crystal & symmetry & method & shear modulus [GPa] & Young's modulus [GPa] & lab value \\
\hline
Cu3Ga2IrO6 & C2/m & r2SCAN+U & 58 & 157 & - \\
ZrO2 & P2_1/m & r2SCAN & 77 & 200 & ZrO2 (monoclinic, P21/c): shear modulus = 96 GPa (polycrystal, 298 K); ZrO2 (phase not stated): Young's modulus = 190 GPa (298 K) \\
ScCsO2 & R-3m & r2SCAN & 58 & 146 & - \\
Au3Ag20Ba4Cs2 & R3m & r2SCAN+rVV10 & 11 & 30 & - \\
Li2TeO4 & P2_1/c & r2SCAN+rVV10 & 78 & 187 & - \\
Th7Ni2O12 & P-3m1 & r2SCAN & 75 & 198 & - \\
LaBaTe2 & R-3m & r2SCAN+rVV10 & 24 & 61 & - \\
AgBaAsS3 & P2_1/c & r2SCAN+rVV10 & 18 & 47 & - \\
InKS2 & P2_12_12_1 & r2SCAN+rVV10 & 14 & 36 & - \\
Re10VTiN6 & R3m & r2SCAN & 228 & 575 & - \\
HfTa2Nb2W12Os2 & Cmmm & r2SCAN & 136 & 351 & - \\
Hf2InS4 & Cmcm & r2SCAN & 35 & 89 & - \\
HgLi2Cl4 & Fd-3m & r2SCAN & 8 & 23 & - \\
Ti6TlO4N4 & Pmmn & r2SCAN & 45 & 120 & - \\
Al38VN39 & P31m & r2SCAN & 128 & 320 & - \\
KCuNpS3 & Cmcm & r2SCAN & 21 & 52 & - \\
Zn4Cd4S7 & F-43m & r2SCAN & 25 & 67 & - \\
Ta2B & I4/m & r2SCAN & 186 & 449 & - \\
Mo2Ta2C3 & C2/m & r2SCAN & 143 & 360 & - \\
NiCo & Pmma & r2SCAN & 95 & 250 & NiCo (fcc, Fm-3m): shear modulus = 69.6 GPa, Young's modulus = 183.4 GPa (tensile test) \\
MoTaAgS4 & Pmma & r2SCAN+rVV10 & 23 & 59 & - \\
AgBa2P & Fm-3m & r2SCAN+rVV10 & 24 & 59 & - \\
GaSeI & I4_1/a & r2SCAN & 5 & 12 & - \\
AlCuI4 & P-43n & r2SCAN+rVV10 & 4 & 11 & - \\